DFT results

| Crystal | Space group | System | Theory | Work function φ [eV] | experiment |
|---|---|---|---|---|---|
| (013)-oriented Zn3CuPd surface | No. 62 | - | DFT (r2SCAN) | 4.54 | - |
| (331)-oriented cubic Laves phase Al2La surface | No. 227 | - | r2SCAN+rVV10 | 3.16 | - |
| (321)-oriented α-Fe surface | - | - | DFT (r2SCAN) | 4.27 | Fe (α, Im-3m): work function = 4.5 eV (polycrystal, Richardson value with fitted prefactor, thermionic emission) |
| (321)-oriented Hg3Hf5 surface | No. 140 | - | DFT (r2SCAN) | 4.10 | - |
| (10-17)-oriented Cr2Nb2C3 surface | No. 166 | - | r2SCAN+rVV10 | 4.02 | - |
| (0001)-oriented Sn2Rh3 surface | No. 164 | - | DFT (r2SCAN) | 4.68 | - |
| (010)-oriented Ni2Te4Br surface | No. 63 | - | r2SCAN+rVV10 | 4.81 | - |
| (210)-oriented A15 Nb3Te surface | - | - | DFT (r2SCAN) | 3.94 | - |
| CaCr4C4 | I4/m | (130) surface | r2SCAN+rVV10 | 3.65 | - |
| Sc2Ti4O9 | P-3c1 | (11-23) surface | DFT (r2SCAN) | 2.89 | - |
| (2-1-12)-oriented Zr6CN2 surface | No. 162 | - | DFT (r2SCAN) | 3.09 | - |
| (112)-oriented AlFe3Mn4 surface | No. 12 | - | DFT (r2SCAN) | 4.49 | - |